{"formula": "bare W(110)", "case": "reaction AlMe2(OiPr) → AlC4H10O* + CH3* (AlMe2(OiPr) = isopropoxodimethylaluminium) at a full inhibitor layer of aniline (bound by aniline → C6H6N* + ½ H2; 2.0 per nm²), 1.48 nm² cell", "xc": "r²SCAN+rVV10", "reacting Al-C distance at the transition state [Å]": 2.18, "reacting Al-W distance at the transition state [Å]": 2.68, "reacting C-W distance at the transition state [Å]": 2.50}
{"formula": "pristine Mo(110)", "case": "reaction AlEt3 → AlEt2* + Et* (AlEt3 = triethylaluminium) at a full inhibitor layer of butanethiol (bound by BuSH → C4H9S* + ½ H2; 5.9 per nm²), cell footprint 1.54 nm²", "xc": "r²SCAN+rVV10", "remark": "an unconfirmed saddle; the inhibitors move aside, over an unknown barrier", "reacting Al-C distance at the transition state [Å]": 2.42, "reacting Al-Mo distance at the transition state [Å]": 3.96, "reacting C-Mo distance at the transition state [Å]": 2.86}
{"formula": "bare Ru(0001)", "case": "reaction AlMe2(OiPr) → AlMe(OiPr)* + Me* (AlMe2(OiPr) = isopropoxodimethylaluminium) at a full inhibitor layer of butanethiol (bound by BuSH → C4H9S* + ½ H2; 5.7 per nm²), 1.57 nm² cell", "xc": "r²SCAN+rVV10", "remark": "an unconfirmed saddle; the inhibitors move aside, over an unknown barrier", "reacting Al-C distance at the transition state [Å]": 2.69, "reacting Al-Ru distance at the transition state [Å]": 2.66, "reacting C-Ru distance at the transition state [Å]": 2.61}